First-principles data

formula	system	method	remark	result
Co(0001) (clean surface)	reaction Hf(NEtMe)4 → C12H31HfN4* + H* (by C-H scission; Hf(NEtMe)4 = tetrakis(ethylmethylamido)hafnium), cell footprint 1.47 nm²	r2SCAN+rVV10	not checked against measurements	reaction energy (from the separated reactants to the adsorbed products, with the surface annealed) -2.79 eV
amorphous SiO₂ surface with an OH density of 4.1 nm⁻² and chemisorbed O-Co(CO)₂* formed when CoCp(CO)2 reacts at O-H* and releases CpH	H2 adsorbed, cell footprint 1.45 nm²	transition-state theory on ωB97M-V//r2SCAN+rVV10	not checked against measurements; one patch of a glass that a learned potential made; the precursor's own reaction is doubtful; the slab has a lower form	log10 of the rate constant of molecular desorption in s⁻¹ (150 °C) 12.4; log10 of the rate constant of molecular desorption in s⁻¹ (250 °C) 12.3; log10 of the rate constant of molecular desorption in s⁻¹ (350 °C) 12.2; log10 of the rate constant of molecular desorption in s⁻¹ (450 °C) 12.1
pristine (110) surface of NiAl	bis(ethylcyclopentadienyl)ruthenium adsorbed on a full inhibitor layer of butanethiol (bound by BuSH → C4H9S* + ½ H2; 6.5 per nm²), less one molecule per cell,, cell footprint 0.92 nm²	r2SCAN+rVV10	the reference layer relaxed to a lower form	shortest distance from the molecule's C to an inhibitor's H 2.73 Å; height of the precursor's Ru above the undisturbed layer's top heavy atom 2.5 Å; net Bader charge of the adsorbed molecule 0.01 e
pristine (100) surface of TiN	reaction [C4H9S]* + MoO2(acac)2 → acac* + [C4H9S]MoO2(acac) (MoO2(acac)2 = bis(acetylacetonato)dioxomolybdenum) at a full inhibitor layer of butanethiol (bound by BuSH → C4H9S* + ½ H2; 5.6 per nm²), surface cell area 1.78 nm², p = 10 Pa	transition-state theory on optB88-vdW//r2SCAN+rVV10	not checked against measurements; from a constrained structure, not a true saddle; its electronic state is in doubt; the reference layer relaxed to a lower form; with estimated vibrations	log10 of the rate constant of the reaction from the adsorbed state in s⁻¹ (250 °C) -55.4
Si(100)-2×1 fully covered by H–Si–Si–OH dimers with the same orientation along the row	reaction Ru(tmm)(CO)3 → Ru(tmm)(CO)2* + CO (Ru(tmm)(CO)3 = tricarbonyl(trimethylenemethane)ruthenium), cell footprint 1.18 nm²	r2SCAN+rVV10	this method missed its lab check on barriers	activation barrier (from the adsorbed state) 1.73 eV; transition-state energy (relative to the separated reactants) 1.17 eV
uncovered cubic TaN(100) in a distorted form	pentakis(dimethylamido)tantalum adsorbed on a full inhibitor layer of acetic acid (bound by AcOH → C2H3O2* + ½ H2; 5.2 per nm²), less one molecule per cell,, surface cell area 1.54 nm², p = 10 Pa	transition-state theory on r2SCAN+rVV10	not checked against measurements; the ideal slab's distortion is peculiar to this cell; with estimated vibrations	log10 of the equilibrium fractional coverage by the intact molecule, ignoring reactions (250 °C) -5.0
amorphous HfO2 with 6.7 OH per nm²	reaction O-H* + Ge2H6 → O-GeH3* + GeH4, 1.19 nm² cell	r2SCAN+rVV10	not checked against measurements; one patch of a glass that a learned potential made	reaction energy (from the separated reactants to the adsorbed products) -0.43 eV; reaction energy (from the separated reactants to the separated products) 0.00 eV; desorption energy of the gaseous product 0.43 eV
amorphous MoO3 with 4.1 OH per nm² (a model of molybdenum's native oxide)	MoCl5 adsorbed on a full inhibitor layer of acetic acid (bound by AcOH + OH* → C2H3O2* + H2O; 4.1 per nm²), less one molecule per cell,, 1.46 nm² cell, gas at 10 Pa	transition-state theory on rev-vdW-DF2//r2SCAN+rVV10	not checked against measurements; a structure isn't fully relaxed; one patch of a glass that a learned potential made; the reference layer relaxed to a lower form; with estimated vibrations	log10 of the equilibrium fractional coverage by the intact molecule, ignoring reactions (400 °C) -7.7